Calculated properties

V2GaC (P63/mmc) / DFT (PBEsol) / heat of formation: -0.60 eV/atom
Cd3TeS2 (C2) / optB88-vdW (remark: doubtful: it includes the strain energy of another functional's geometry) / mixing energy relative to CdTe and CdS in the P3121 structure: 28.55 meV atom⁻¹